1. bare hexagonal La2O3(0001), Cl atom (bonded to Si, and to La of the surface) of intact adsorbed SiMe3Cl, coverage 0.83 per nm²: r2SCAN+rVV10 (remark: at best metastable, as a reacted form is lower) internuclear distance of the chlorine-silicon bond 2.11 Å, Cl–La(surf) bond length 3.22 Å, Δz above the uppermost heavy atom of the adsorbate-free surface 2.7 Å
2. pristine CoSi2(111) terminated by a complete Si–Co–Si triple layer, Cl atom (bonded to Si of the surface; one of 2 alike) of reacted NbCl5 (split into Cl3Nb (on Co and Si) and 2 × Cl (on Si)), surface coverage 0.91 nm⁻²: r2SCAN+rVV10 (remark: other products may be lower) Cl–Si(surf) bond length 2.07 Å, Δz above the uppermost heavy atom of the adsorbate-free surface 2.0 Å
3. TiO2(101) (anatase, clean surface), Cl atom (bonded to Si) of intact adsorbed SiHCl3, surface coverage 0.86 nm⁻²: r2SCAN+rVV10 (remark: at best metastable, as a reacted form is lower) internuclear distance of the chlorine-silicon bond 2.02 Å, Δz above the uppermost heavy atom of the adsorbate-free surface 4.5 Å
4. bare In0.5Ga0.5As(110), Cl atom (in Cl3Si; bonded to Si; one of 3 alike) of reacted SiCl4 (split into Cl3Si (on As) and Cl (on Ga)), coverage 0.69 per nm²: r2SCAN+rVV10 (remark: the alloy is an ordered stand-in; other products may be lower) internuclear distance of the chlorine-silicon bond 2.06 Å, Δz above the uppermost heavy atom of the adsorbate-free surface 1.5 Å